Q: What does r2SCAN+rVV10 give for the (-201) surface of θ (C2/m) Al2O3 (bare, lowest termination found) (remark: not checked against measurements)?
A: The surface energy is 1.63 J/m².

Task: estimate the r2SCAN-D4//ωB97X-D3(BJ) result for the dissociative attachment process e + WOBr2 → Br + WOBr⁻ in the gas phase (remark: not checked against measurements; a ground state's spin is unsure).
Answer: Eth (thermochemical, 0 K) 2.61 eV

Task: estimate the RPBE//r2SCAN+rVV10 result for benzenethiol adsorbed on clean W(110) surface (simulation cell cross-section 1.13 nm²) (remark: not checked against measurements).
Answer: adsorption energy for molecular (undissociated) adsorption, negative if favorable -1.35 eV

Task: estimate the ωB97M-V/SMD//B3LYP-D4 result for the aqueous cleavage of the Si-Si bond of SiH2(SiH3)-SiH3 (a cluster model of silicon) by water (helped by ethylenediamine) (3 further explicit waters, etchant at 1 mol/L, associative path) (remark: this method missed its lab check).
Answer: gas-phase electronic energy term in the Gibbs free energy barrier ΔG‡ at 25 °C 65.9 kJ/mol, contribution of implicit solvation to the free energy of activation at 25 °C -49.7 kJ/mol, ΔZPVE term in ΔG‡ (25 °C) 7.0 kJ/mol, thermal enthalpy term ΔH‡_therm of the Gibbs energy of activation at 25 °C 1.8 kJ/mol and entropy term (-TΔS) of the free energy barrier at 25 °C 46.8 kJ/mol

Q: What does r²SCAN give for an O atom (bonded to 1 Ga and 2 Zn; 2.47 Å from the defect) at an O vacancy (charge 0; the missing O was bonded to 1 In, 2 Ga and 1 Zn; nearest metals Ga at 1.6 Å, In at 1.7 Å, Ga at 2.1 Å, Zn at 2.5 Å and Zn at 3.6 Å) in amorphous In-Ga-Zn-O (In:Ga:Zn = 1:2:1) (remark: such values missed their lab check; a learned potential made the glass)?
A: The ¹⁷O C_Q is 4.07 MHz and the ηQ is 0.03.

Task: estimate the ωB97X-D3(BJ) result for the reactant complex of the gas-phase ligand exchange Ir(acac)(CO)2 + BCl3 → IrCl(CO)2 + BCl2OC(CH3)(CHC(CH3)(O)) (singlet; acac: acetylacetonate).
Answer: B–O separation for the bond created by the reaction 1.55 Å and MBO of the B–O bond that forms in the reaction 0.66

Q: What does ωB97M-V//ωB97X-D3(BJ) give for the gas-phase dissociative ionization e⁻ + n-C3F7OCF=CF2 → CF2CFOCF2CF2⁺ (rearranged) + CF3 + 2 e⁻ (parent molecule: perfluoro(propyl vinyl ether))?
A: The Eth (thermochemical, 0 K) is 12.00 eV.

Q: What does DD-PBE0 give for V_O in a-In-Ga-O (In:Ga = 3:1) (structure 8, 180 atoms per cell) (remark: a learned potential made the glass; not checked against measurements; corrected for the glass's own relaxation)?
A: The Ec − E(+2/0), lowest-energy site for each charge state is -0.29 eV.

Q: What does PBE0-D3(BJ)/SMD//B3LYP-D4 give for HF-induced splitting of GeH(SiH3)F-SiH3 (SiGe model cluster) at its Ge–Si bond under aqueous conditions (with 3 extra explicit water molecules and 1 M etchant, via an associative route) (remark: this method missed its lab check; in ωB97M-V/SMD it lies below a neighboring minimum, so is no barrier from that side)?
A: The ΔG(separated reactants → TS1) for Ge-F formation with 2 H transfers at 25 °C is 36.1 kJ/mol.

Q: What does r2SCAN ΔSCF on r2SCAN+rVV10 geometries give for a Cl atom (in BCl2; bonded to B) of reacted BCl3 (split into BCl2 (on Al and N) and Cl (on Al)) on bare AlN(10-10) (coverage 1.08 per nm²) (remark: its lab check passed, but had no case like this; other products may be lower)?
A: The Cl 2p3/2 XPS peak position on a binding-energy scale zeroed at the adsorbate-free surface's vacuum level and calibrated with one measured line is 206.27 eV.

Task: estimate the RPBE//rev-vdW-DF2 result for the reaction CpH* → (Cp)* + H* on Sc/Si-terminated ScSi(010) (axes c < a < b).
Answer: reaction barrier measured from the adsorbed reactant 0.13 eV and transition-state energy referenced to the vapor-phase reactant -0.18 eV

Task: estimate the r2SCAN-D4/SMD//B3LYP-D4 with no outer waters result for [Y(HO2)(H2O)6]²⁺ + HO2⁻ = [Y(HO2)2(H2O)5]⁺ + H2O (aqueous) (ligand, in any protonation state: peroxide) (remark: the same calculation in ωB97M-V/SMD missed its lab check; the method's mean absolute error on like measurements is 8.8 log units).
Answer: lg K for complex formation at 25 °C 10.9